Computed values

Within SCAN+rVV10, RbMgIrCl6 [P312] is found to have a strong-absorption onset (α = 10 μm⁻¹) of 4.535 eV, a reflectance at 589 nm of 9.621 %, a RI at 589 nm of 1.899, a k at 589 nm of 0.000, a RI at 193 nm of 2.549 and a k at 193 nm of 0.903.

Within r2SCAN meta-GGA, Zn2Cs2SbP [P-6m2, hexagonal] is found to have a strong-absorption onset (α = 10 μm⁻¹) of 1.710 eV, a reflectance at 589 nm of 30.35 %, a RI at 589 nm of 3.148, a k at 589 nm of 0.935, a RI at 193 nm of 1.277 and a k at 193 nm of 1.694.

Within HSE06 hybrid DFT, LuYLi2S4 [I-4m2, tetragonal] is found to have a strong-absorption onset (α = 10 μm⁻¹) of 3.962 eV, a reflectance at 589 nm of 17.70 %, a RI at 589 nm of 2.452, a k at 589 nm of 0.000, a RI at 193 nm of 2.536 and a k at 193 nm of 1.631.

TiAlAuSe4 [I-4, tetragonal] (lattice parameters set to AgAlTiSe4 values) was studied in CAM-B3LYP, where its strong-absorption onset (α = 10 μm⁻¹) equals 4.743 eV, its reflectance at 589 nm equals 17.44 %, its RI at 589 nm equals 2.434, its k at 589 nm equals 0.000, its RI at 193 nm equals 2.382 and its k at 193 nm equals 1.728.

Within HSE06 hybrid DFT, YCuS2 [P-4m2, tetragonal] is found to have a strong-absorption onset (α = 10 μm⁻¹) of 3.385 eV, a reflectance at 589 nm of 18.85 %, a RI at 589 nm of 2.535, a k at 589 nm of 0.000, a RI at 193 nm of 2.451 and a k at 193 nm of 1.124.

Within evGW0@r2SCAN, Ag4C4N4Te3S [Pm, monoclinic] (biaxial ε_∥ = +4.5%, (001) plane) is found to have a strong-absorption onset (α = 10 μm⁻¹) of 3.732 eV, a reflectance at 589 nm of 12.07 %, a RI at 589 nm of 2.065, a RI at 193 nm of 1.838 and a k at 193 nm of 1.582.

MgCd3SeTe3 [P3m1] was studied in HSE06 hybrid DFT, where its strong-absorption onset (α = 10 μm⁻¹) equals 3.121 eV, its reflectance at 589 nm equals 19.95 %, its RI at 589 nm equals 2.608, its k at 589 nm equals 0.120, its RI at 193 nm equals 2.087 and its k at 193 nm equals 2.200.

CdTiO3 [Pnma] was studied in evGW0@r2SCAN, where its strong-absorption onset (α = 10 μm⁻¹) equals 4.200 eV, its reflectance at 589 nm equals 17.11 %, its RI at 589 nm equals 2.411, its k at 589 nm equals 0.000, its RI at 193 nm equals 1.650 and its k at 193 nm equals 1.327.

Within DD-r2SCANH, orthorhombic HgO (uniaxial strain ∥ [010]: -2.4%) is found to have a strong-absorption onset (α = 10 μm⁻¹) of 3.613 eV, a reflectance at 589 nm of 17.57 %, a RI at 589 nm of 2.444, a k at 589 nm of 0.000, a RI at 193 nm of 2.216 and a k at 193 nm of 1.294. As measured, unstrained HgO (Pnma) has a refractive index of 2.5 (293 K).

KSrAs [P4/nmm] (on the lattice of KSrSb) was studied in DD-RSH-CAM, where its strong-absorption onset (α = 10 μm⁻¹) equals 2.357 eV, its reflectance at 589 nm equals 23.28 %, its RI at 589 nm equals 2.828, its k at 589 nm equals 0.305, its RI at 193 nm equals 0.775 and its k at 193 nm equals 0.888.

Ba5Sb2OSe [P4/mmm, tetragonal] was studied in MS-B86bl, where its strong-absorption onset (α = 10 μm⁻¹) equals 1.764 eV, its reflectance at 589 nm equals 30.88 %, its RI at 589 nm equals 3.221, its k at 589 nm equals 0.907, its RI at 193 nm equals 1.210 and its k at 193 nm equals 1.621.

Bi4Sr4K2RbCs [I4mm, tetragonal] (biaxial ε_∥ = +1.6%, (001) plane) was studied in DFT (PBEsol), where its strong-absorption onset (α = 10 μm⁻¹) equals 1.660 eV, its reflectance at 589 nm equals 36.74 %, its RI at 589 nm equals 3.720, its k at 589 nm equals 1.115, its RI at 193 nm equals 0.766 and its k at 193 nm equals 0.912.

Within r2SCAN+D3(BJ), In2S3 [R-3m, rhombohedral] is found to have a strong-absorption onset (α = 10 μm⁻¹) of 2.863 eV, a reflectance at 589 nm of 23.27 %, a RI at 589 nm of 2.857, a k at 589 nm of 0.132, a RI at 193 nm of 2.074 and a k at 193 nm of 1.718. In experiments on In2S3 (γ, P-3m1), the refractive index is 2.84 (300 K, Sb-doped).

Within TASK, SrHfSe3 [Amm2] (on the lattice of BaHfSe3) is found to have a strong-absorption onset (α = 10 μm⁻¹) of 2.249 eV, a reflectance at 589 nm of 27.87 %, a RI at 589 nm of 3.205, a k at 589 nm of 0.302, a RI at 193 nm of 2.106 and a k at 193 nm of 1.062.

Ti2La2O5Se2 [I4/mmm, tetragonal] was studied in DFT (PBEsol), where its strong-absorption onset (α = 10 μm⁻¹) equals 2.172 eV, its reflectance at 589 nm equals 29.27 %, its RI at 589 nm equals 3.303, its k at 589 nm equals 0.405, its RI at 193 nm equals 1.876 and its k at 193 nm equals 1.569.

Within DFT (PBEsol), YLa3Mg2O8 [Amm2, orthorhombic] is found to have a strong-absorption onset (α = 10 μm⁻¹) of 4.594 eV, a reflectance at 589 nm of 15.59 %, a RI at 589 nm of 2.305, a k at 589 nm of 0.000, a RI at 193 nm of 2.526 and a k at 193 nm of 1.179.

Within DFT (PBEsol), IrAsTe [Pca21] (-1.5% uniaxial strain along [010]) is found to have a strong-absorption onset (α = 10 μm⁻¹) of 1.709 eV, a reflectance at 589 nm of 51.99 %, a RI at 589 nm of 5.811, a k at 589 nm of 1.424, a RI at 193 nm of 1.449 and a k at 193 nm of 2.567.

HgCdTl4Si2S8 [P-42m, tetragonal] was studied in SOGGA11-X, where its strong-absorption onset (α = 10 μm⁻¹) equals 4.141 eV, its reflectance at 589 nm equals 17.73 %, its RI at 589 nm equals 2.455, its RI at 193 nm equals 2.931 and its k at 193 nm equals 1.593.

hexagonal LiO [P63/mmc, hexagonal] ([1-100] axis strained by +1.5%, remaining dimensions unchanged) was studied in DFT (PBEsol), where its strong-absorption onset (α = 10 μm⁻¹) equals 4.134 eV, its reflectance at 589 nm equals 10.87 %, its RI at 589 nm equals 1.983, its k at 589 nm equals 0.025, its RI at 193 nm equals 1.837 and its k at 193 nm equals 0.016.

Within HSE06 hybrid DFT, NaKPo [P4/nmm, tetragonal] is found to have a strong-absorption onset (α = 10 μm⁻¹) of 3.155 eV, a reflectance at 589 nm of 18.70 %, a RI at 589 nm of 2.517, a k at 589 nm of 0.113, a RI at 193 nm of 1.334 and a k at 193 nm of 1.667.

Ga3AlSe3S [P3m1] (at 4.5 GPa) was studied in rev-vdW-DF2, where its strong-absorption onset (α = 10 μm⁻¹) equals 2.709 eV, its reflectance at 589 nm equals 29.96 %, its RI at 589 nm equals 3.418, its k at 589 nm equals 0.055, its RI at 193 nm equals 2.005 and its k at 193 nm equals 2.505.

AlInCu2SSe3 [P1, triclinic] was studied in PBE0, where its strong-absorption onset (α = 10 μm⁻¹) equals 3.290 eV, its reflectance at 589 nm equals 21.58 %, its RI at 589 nm equals 2.735, its k at 589 nm equals 0.000, its RI at 193 nm equals 2.784 and its k at 193 nm equals 1.452.

Within HSE06 hybrid DFT, Tl2HfBr5I [I4mm] is found to have a strong-absorption onset (α = 10 μm⁻¹) of 3.888 eV, a reflectance at 589 nm of 14.59 %, a RI at 589 nm of 2.236, a k at 589 nm of 0.000, a RI at 193 nm of 2.359 and a k at 193 nm of 1.226.

Within r2SCAN meta-GGA, ZrBa2GeO6 [P4/mmm, tetragonal] is found to have a strong-absorption onset (α = 10 μm⁻¹) of 4.644 eV, a reflectance at 589 nm of 13.74 %, a RI at 589 nm of 2.178, a k at 589 nm of 0.000, a RI at 193 nm of 2.057 and a k at 193 nm of 0.938.